Simulation summary

Q: What does HSE06 give for Mg on In's site next to a vacancy of In in bixbyite In2O3 [Ia-3] (charge 0, spin 1, on the In site with 6 O at a mean 2.18 Å and the In site with 6 O at a mean 2.19 Å, about C1 symmetry, nucleus: Mg with 5 O at 2.00 to 2.16 Å, part of the defect, 2.84 Å from the atom with the most spin) (remark: the isotropic part lacks core polarization)?
A: The smallest-magnitude principal value of the ²⁵Mg hyperfine tensor is -0.15 MHz, the principal value of A(²⁵Mg) with the second-largest magnitude is 0.31 MHz and the magnesium-25 hyperfine interaction along the principal axis of strongest coupling is 0.32 MHz.

Q: What does HSE06 give for Mg on Si's site next to interstitial H in β-Si3N4 [P63/m] (charge 0, spin 1/2, about Cs symmetry, nucleus: Mg with 4 N at 1.92 to 2.07 Å and 1 H at 2.12 Å, part of the defect, 1.94 Å from the atom with the most spin) (remark: the isotropic part lacks core polarization)?
A: The smallest-magnitude principal value of the ²⁵Mg hyperfine tensor is 3.22 MHz, the principal value of A(²⁵Mg) with the second-largest magnitude is 3.56 MHz and the magnesium-25 hyperfine interaction along the principal axis of strongest coupling is 3.81 MHz.

Task: estimate the HSE06 result for a Mg(Si)-Va(C) pair in 4H-carborundum (4H polytype, charge -1, spin 1/2, on the hexagonal site of C and the quasi-cubic site of Si, about Cs symmetry, nucleus: Mg with 3 C at 2.09 to 2.12 Å, part of the defect, 3.0 Å from the atom with the most spin) (remark: the isotropic part lacks core polarization).
Answer: smallest-magnitude principal value of the ²⁵Mg hyperfine tensor 0.99 MHz, principal value of A(²⁵Mg) with the second-largest magnitude 1.82 MHz and magnesium-25 hyperfine interaction along the principal axis of strongest coupling 1.94 MHz

Task: estimate the HSE06 result for a vacancy of Mg next to interstitial H in MgO [Fm-3m] (charge +1, spin 1, about Cs symmetry, nucleus: Mg with 6 O at 2.00 to 2.23 Å, 4.81 Å from the atom with the most spin) (remark: HSE06, which gave the structure, may spread the hole too far; the isotropic part lacks core polarization).
Answer: smallest-magnitude principal value of the ²⁵Mg hyperfine tensor 2.23 MHz, principal value of A(²⁵Mg) with the second-largest magnitude 3.33 MHz and magnesium-25 hyperfine interaction along the principal axis of strongest coupling 3.33 MHz

Task: estimate the HSE06 result for Mg on Al's site in alpha-Al2O3 [R-3c] (charge 0, spin 1/2, about C1 symmetry, nucleus: Mg with 6 O at 1.90 to 2.34 Å, part of the defect, 2.34 Å from the atom with the most spin) (remark: the isotropic part lacks core polarization).
Answer: smallest-magnitude principal value of the ²⁵Mg hyperfine tensor 1.62 MHz, principal value of A(²⁵Mg) with the second-largest magnitude 2.81 MHz and magnesium-25 hyperfine interaction along the principal axis of strongest coupling 2.81 MHz

Q: What does HSE06 give for the point defect Mg(Si) in α-quartz silicon(IV) oxide (charge -1, spin 1/2, about C1 symmetry, nucleus: Mg with 4 O at 1.84 to 2.01 Å, part of the defect, 2.01 Å from the atom with the most spin) (remark: HSE06, which gave the structure, may spread the hole too far; the isotropic part lacks core polarization)?
A: The smallest-magnitude principal value of the ²⁵Mg hyperfine tensor is 2.55 MHz, the principal value of A(²⁵Mg) with the second-largest magnitude is 3.11 MHz and the magnesium-25 hyperfine interaction along the principal axis of strongest coupling is 3.22 MHz.

Q: What does HSE06 give for a Mg(Zn)-F(i) pair in InGaZnO4 (indium gallium zinc oxide) [#10] (Ga and Zn ordered in rows, charge 0, spin 1/2, about C1 symmetry, nucleus: Mg with 1 F at 1.88 Å and 5 O at 1.96 to 2.18 Å, part of the defect, 2.18 Å from the atom with the most spin) (remark: a lower, rearranged state exists; the isotropic part lacks core polarization)?
A: The smallest-magnitude principal value of the ²⁵Mg hyperfine tensor is 0.09 MHz, the principal value of A(²⁵Mg) with the second-largest magnitude is 1.30 MHz and the magnesium-25 hyperfine interaction along the principal axis of strongest coupling is 1.32 MHz.